Relaxed structures from a DFT study of Se on Si's site next to interstitial F in Si (Fd-3m)

They can include metastable forms, forms that only their symmetry keeps from distorting, and reference structures, such as a clean host or a free molecule. Many lattices were held, and may come from another functional. Learned potentials proposed many of the starting structures, and made any amorphous part.

A supercell with the defect (1 F, 1 Se and 215 Si atoms, net moment 1 μB), relaxed in HSE06:
217
Lattice="16.3327 0 0 0 0 16.3327 0 -16.3327 0" pbc="T T T"
Si 6.12 -15.652 0.681
Si 0.681 -15.648 0.686
Si 11.558 -15.646 0.7
Si 3.403 -12.933 0.681
Si 8.843 -12.929 0.684
Si 14.285 -12.92 0.698
Si 0.682 -10.188 0.699
Si 6.125 -10.209 0.679
Si 11.567 -10.204 0.684
Si 3.407 -7.492 0.667
Si 8.849 -7.484 0.678
Si 14.291 -7.478 0.681
Si 0.682 -4.765 0.679
Si 6.13 -4.767 0.669
Si 11.572 -4.763 0.684
Si 3.406 -2.041 0.677
Si 8.833 -2.044 0.694
Si 14.288 -2.041 0.687
Si 4.764 -14.289 2.041
Si 15.65 -14.289 2.046
Si 2.039 -11.571 2.041
Si 7.485 -11.568 2.043
Si 4.765 -8.849 2.037
Si 10.208 -8.845 2.043
Si 15.647 -8.843 2.046
Si 2.045 -6.136 2.025
Si 7.489 -6.124 2.038
Si 12.931 -6.122 2.045
Si 4.774 -3.405 2.026
Si 10.212 -3.398 2.042
Si 15.653 -3.404 2.039
Si 2.044 -0.681 2.037
Si 7.492 -0.675 2.035
Si 12.928 -0.678 2.046
Si 10.203 -14.285 2.055
Si 12.924 -11.564 2.054
Si 3.406 -15.654 3.396
Si 8.846 -15.652 3.408
Si 14.292 -15.653 3.403
Si 0.681 -12.932 3.405
Si 6.126 -12.932 3.402
Si 11.569 -12.929 3.415
Si 3.407 -10.216 3.397
Si 8.849 -10.21 3.403
Si 14.291 -10.208 3.411
Si 0.688 -7.499 3.389
Si 6.131 -7.491 3.396
Si 11.573 -7.486 3.403
Si 3.418 -4.781 3.375
Si 8.858 -4.768 3.396
Si 14.294 -4.762 3.402
Si 6.156 -2.051 3.372
Si 0.688 -2.048 3.393
Si 11.571 -2.04 3.406
Si 15.655 -6.151 4.734
Si 2.063 -3.421 4.728
Si 4.82 -0.678 4.707
Si 2.042 -14.296 4.764
Si 7.486 -14.289 4.764
Si 12.935 -14.296 4.771
Si 4.765 -11.574 4.762
Si 10.209 -11.567 4.77
Si 15.65 -11.578 4.773
Si 2.044 -8.859 4.756
Si 7.49 -8.85 4.763
Si 12.932 -8.844 4.767
Si 4.772 -6.131 4.755
Si 10.216 -6.125 4.763
Si 7.502 -3.405 4.752
Si 12.934 -3.399 4.766
Si 10.213 -0.677 4.769
Si 15.659 -0.686 4.754
Si 3.505 -2.083 6.022
Si 0.702 -15.683 6.121
Si 6.131 -15.653 6.121
Si 11.581 -15.651 6.139
Si 14.294 -12.95 6.145
Si 3.402 -12.936 6.126
Si 8.846 -12.932 6.124
Si 0.682 -10.211 6.125
Si 6.13 -10.216 6.121
Si 11.575 -10.206 6.126
Si 3.417 -7.506 6.111
Si 8.859 -7.492 6.121
Si 14.295 -7.485 6.125
Si 0.715 -4.82 6.064
Si 6.153 -4.78 6.109
Si 11.575 -4.76 6.127
Si 14.314 -2.053 6.123
Si 8.851 -2.041 6.122
Si 2.183 -0.717 7.344
Si 15.679 -3.483 7.403
Si 4.763 -14.296 7.486
Si 10.205 -14.287 7.489
Si 15.682 -14.315 7.5
Si 2.042 -11.572 7.486
Si 7.487 -11.572 7.488
Si 12.93 -11.569 7.491
Si 4.772 -8.86 7.483
Si 15.652 -8.85 7.485
Si 10.214 -8.847 7.49
Si 2.059 -6.151 7.469
Si 7.502 -6.136 7.483
Si 12.935 -6.121 7.488
Si 4.8 -3.421 7.464
Si 10.206 -3.404 7.484
Si 7.491 -0.681 7.483
Si 12.935 -0.711 7.493
Si 0.963 -2.274 8.562
Si 3.406 -15.684 8.826
Si 8.842 -15.648 8.847
Si 14.129 -15.507 8.798
Si 6.123 -12.931 8.846
Si 11.501 -12.862 8.842
Si 3.403 -10.211 8.846
Si 8.828 -10.188 8.846
Si 14.289 -10.204 8.85
Si 0.687 -7.492 8.84
Si 6.138 -7.499 8.839
Si 11.572 -7.481 8.849
Si 3.462 -4.819 8.812
Si 8.849 -4.765 8.846
Si 14.315 -4.763 8.836
Si 6.134 -2.048 8.84
Si 11.551 -2.038 8.85
Si 0.675 -12.922 8.852
F 0.113 -1.184 9.411
Si 2.027 -14.315 10.178
Si 7.481 -14.289 10.21
Si 12.825 -14.193 10.224
Si 4.755 -11.577 10.209
Si 15.642 -11.564 10.218
Si 10.166 -11.527 10.222
Si 2.042 -8.85 10.207
Si 7.481 -8.842 10.213
Si 12.928 -8.843 10.21
Si 4.793 -6.151 10.205
Si 10.213 -6.117 10.21
Si 15.656 -6.132 10.203
Si 2.123 -3.483 10.181
Si 7.489 -3.404 10.207
Si 12.936 -3.394 10.178
Si 4.773 -0.686 10.201
Si 10.197 -0.672 10.217
Se 14.906 -16.297 10.955
Si 0.691 -4.764 11.545
Si 3.405 -2.052 11.546
Si 6.124 -15.653 11.568
Si 11.54 -15.636 11.59
Si 3.382 -12.95 11.565
Si 8.829 -12.92 11.576
Si 14.272 -12.909 11.588
Si 0.678 -10.204 11.572
Si 6.116 -10.208 11.568
Si 11.559 -10.191 11.576
Si 3.402 -7.485 11.564
Si 8.846 -7.477 11.569
Si 14.291 -7.486 11.569
Si 6.126 -4.762 11.567
Si 11.58 -4.747 11.571
Si 8.841 -2.041 11.572
Si 0.729 -15.507 11.731
Si 14.128 -2.106 11.732
Si 4.755 -14.296 12.925
Si 10.183 -14.279 12.944
Si 2.037 -11.569 12.93
Si 7.473 -11.563 12.936
Si 12.917 -11.548 12.943
Si 4.76 -8.843 12.928
Si 10.203 -8.834 12.936
Si 15.65 -8.843 12.932
Si 2.04 -6.121 12.925
Si 7.483 -6.122 12.929
Si 12.933 -6.116 12.927
Si 4.761 -3.399 12.926
Si 10.203 -3.398 12.934
Si 15.682 -3.394 12.924
Si 2.035 -0.711 12.925
Si 7.481 -0.679 12.932
Si 15.636 -14.194 13.035
Si 12.825 -0.668 13.035
Si 3.388 -15.651 14.28
Si 8.828 -15.647 14.302
Si 14.27 -15.637 14.32
Si 6.113 -12.93 14.291
Si 11.563 -12.926 14.297
Si 3.401 -10.206 14.284
Si 8.844 -10.204 14.293
Si 14.284 -10.191 14.302
Si 0.679 -7.481 14.288
Si 6.125 -7.485 14.287
Si 11.568 -7.474 14.293
Si 3.4 -4.76 14.285
Si 8.843 -4.763 14.288
Si 14.289 -4.747 14.28
Si 0.678 -2.038 14.309
Si 6.121 -2.04 14.29
Si 0.685 -12.862 14.358
Si 11.498 -2.048 14.361
Si 2.038 -8.846 15.646
Si 4.764 -6.125 15.644
Si 15.65 -6.117 15.647
Si 7.485 -3.398 15.647
Si 4.758 -0.677 15.647
Si 2.038 -14.287 15.654
Si 7.473 -14.285 15.657
Si 12.917 -14.28 15.676
Si 4.757 -11.567 15.651
Si 10.203 -11.565 15.657
Si 15.637 -11.527 15.694
Si 7.484 -8.844 15.652
Si 12.924 -8.834 15.658
Si 10.207 -6.116 15.652
Si 2.044 -3.404 15.655
Si 12.925 -3.397 15.657
Si 10.167 -0.665 15.693
Si 15.643 -0.671 15.664
